Simulation summary

We ran r²SCAN on an O atom (bonded to 3 Ga at 1.83 to 2.16 Å) in amorphous Ga2O3 (defect-free quenched configuration #5) (remark: such values missed their lab check; a learned potential made the glass) and found that its C_Q(¹⁷O) is 6.08 MHz and its EFG tensor asymmetry is 0.21. We ran r2SCAN with HSE06 band edges on W on Zn's site in zinc-blende ZnS (F-43m) (in the growth that favours it most, with chemical potentials relative to the elements of 0 eV for W and -0.61 eV for Zn) (remark: not checked against measurements) and found that its formation energy with the Fermi level at midgap is 3.43 eV. We ran HISS on an O vacancy with added 2 H near the interface of orthorhombic Hf0.5Zr0.5O2(100) on amorphous SiO2 (1.8 Å into the orthorhombic Hf0.5Zr0.5O2 from interface 1) (remark: one site in one model; shallow levels aren't counted; the passivant doesn't stay bonded at the defect; the defect moves or rebonds away from this site) and found that its stable charge state with the Fermi level at the VBM of orthorhombic Hf0.5Zr0.5O2 is 4 e and its stable charge state with the Fermi level at the CBM of orthorhombic Hf0.5Zr0.5O2 is -2 e. When the removal of one surface atom as SiBr(g) on initially bare 4H-SiC(11-20), after adsorbing 3.7 HBr per nm² (1.07 nm² cell) is calculated with HSE06//r2SCAN+rVV10 (remark: not checked against measurements; an upper bound), the energy required for removal at the least strongly held site found, any ligands being taken from the surface is 7.44 eV.